Simulation summary

GaN, Cd$_{\mathrm{Ga}}$-Cd$_{\mathrm{Ga}}$ complex, charge +1, spin 3/2, about C1 symmetry, nucleus: Ga with 4 N at 1.90 to 1.96 Å, 4.09 Å from the atom with the most spin by r2SCAN on HSE06 geometries (remark: the isotropic part lacks core polarization; in a test radical the isotropic part was over 25% off the all-electron value) => Fermi contact term for ⁶⁹Ga -32.4 MHz, axial hyperfine coupling constant b of ⁶⁹Ga (with A∥ = a + 2b) 0.68 MHz
GaAs, H$_{\mathrm{i}}$-B$_{\mathrm{Ga}}$ complex, charge 0, spin 1/2, about C3v symmetry, nucleus: Ga with 4 As at 2.44 to 2.46 Å, 5.95 Å from the atom with the most spin, mean of 3 alike by PBEsol on HSE06 geometries (remark: the isotropic part lacks core polarization) => Fermi contact term for ⁶⁹Ga 53.8 MHz, axial hyperfine coupling constant b of ⁶⁹Ga (with A∥ = a + 2b) 3.79 MHz
β-Ga2O3 (C2/m), Rh on Ga's site, charge +2, spin 1, on the Ga site with 6 O at a mean 2.00 Å, about Cs symmetry, nucleus: Ga with 4 O at 1.81 to 1.91 Å, 3.38 Å from the atom with the most spin, mean of 2 alike by PBEsol on HSE06 geometries (remark: the isotropic part lacks core polarization) => Fermi contact term for ⁶⁹Ga -6.75 MHz, axial hyperfine coupling constant b of ⁶⁹Ga (with A∥ = a + 2b) 1.34 MHz
ordered Hf$_{0.5}$Zr$_{0.5}$O$_{2}$ (Pc), V$_{\mathrm{O}}$-Ga$_{\mathrm{Hf}}$ complex, polar orthorhombic phase, Hf and Zr in alternate (001) planes, charge 0, spin 1/2, on the O site with 2 Hf and 1 Zr at a mean 2.11 Å, about C1 symmetry, nucleus: Ga with 5 O at 1.99 to 2.27 Å, part of the defect and with the most spin by PBEsol on HSE06 geometries (remark: this charge is never the stable one; the isotropic part lacks core polarization) => Fermi contact term for ⁶⁹Ga 3184 MHz, axial hyperfine coupling constant b of ⁶⁹Ga (with A∥ = a + 2b) 40.5 MHz